Computed values

r²SCAN+rVV10 with HSE06 band edges run on Bi3B5O12 [No. 62], missing bismuth atom (VBi), site 4c at 0.04 0.25 0.19 finished: (1+/0) level relative to the valence band maximum = 0.94 eV, (1+/0) level's depth below the conduction band minimum = 3.76 eV, (2−/3−) level relative to the valence band maximum = 1.28 eV, (2−/3−) level's depth below the conduction band minimum = 3.42 eV
r²SCAN+rVV10 with HSE06 band edges run on Ga4Sb3As [No. 121], carbon on the antimony site (CSb), site 4d at 0 0.5 0.25 finished: (0/1−) level relative to the valence band maximum = 0.02 eV, (0/1−) level's depth below the conduction band minimum = 0.85 eV
r²SCAN with HSE06 band edges run on zinc selenide, missing zinc atom (VZn) finished: (1−/2−) level relative to the valence band maximum = 0.98 eV, (1−/2−) level's depth below the conduction band minimum = 1.44 eV
r²SCAN with HSE06 band edges run on Bi3Al5O12 [No. 230], chromium on the aluminum site (CrAl), site 24d at 0.38 0 0.25 (remark: further charges may be stable) finished: (0/1−) level relative to the valence band maximum = 2.93 eV, (0/1−) level's depth below the conduction band minimum = 1.43 eV, (1−/3−) level relative to the valence band maximum = 3.80 eV, (1−/3−) level's depth below the conduction band minimum = 0.56 eV
HSE run on gallium nitride, zinc–manganese defect pair (ZnGa–MnGa) finished: (1+/0) level relative to the valence band maximum = 0.87 eV, (1+/0) level's depth below the conduction band minimum = 2.33 eV, (0/1−) level relative to the valence band maximum = 1.32 eV, (0/1−) level's depth below the conduction band minimum = 1.88 eV, (1−/2−) level relative to the valence band maximum = 2.29 eV, (1−/2−) level's depth below the conduction band minimum = 0.91 eV
r²SCAN with HSE06 band edges run on KBaYSi2O7 [No. 14], sodium on the barium site (NaBa) (remark: further charges may be stable) finished: (0/1−) level relative to the valence band maximum = 1.24 eV, (0/1−) level's depth below the conduction band minimum = 5.25 eV
DD-RSH-CAM run on Ca3Al2Si3O12 [No. 230], missing calcium atom (VCa) (remark: further charges may be stable) finished: (1−/2−) level relative to the valence band maximum = 3.22 eV, (1−/2−) level's depth below the conduction band minimum = 5.96 eV
HSE run on B3 beryllium sulfide, lithium at an interstitial site (Li_i) finished: (1+/0) level relative to the valence band maximum = 3.99 eV, (1+/0) level's depth below the conduction band minimum = 0.10 eV
HSE run on SrCaSn [No. 62], calcium interstitial (Ca_i) (remark: further charges may be stable) finished: (2+/1+) level relative to the valence band maximum = 0.64 eV, (2+/1+) level's depth below the conduction band minimum = 0.03 eV, (1+/0) level relative to the valence band maximum = 0.67 eV, (1+/0) level's depth below the conduction band minimum = 0.00 eV
r²SCAN with HSE06 band edges run on benitoite-type BaSi4O9, phosphorus on the silicon site (PSi), site 6k at 0.45 0.03 0.25 finished: (1+/1−) level relative to the valence band maximum = 4.82 eV, (1+/1−) level's depth below the conduction band minimum = 1.36 eV
HSE run on germanium, carbon–bismuth defect pair (CGe–BiGe) finished: (1+/0) level relative to the valence band maximum = 0.45 eV, (1+/0) level's depth below the conduction band minimum = 0.30 eV, (0/1−) level relative to the valence band maximum = 0.65 eV, (0/1−) level's depth below the conduction band minimum = 0.10 eV
HSE run on ZnO2 [Pa-3], interstitial H finished: (1+/0) level relative to the valence band maximum = 0.49 eV, (1+/0) level's depth below the conduction band minimum = 3.98 eV, (0/1−) level relative to the valence band maximum = 0.99 eV, (0/1−) level's depth below the conduction band minimum = 3.48 eV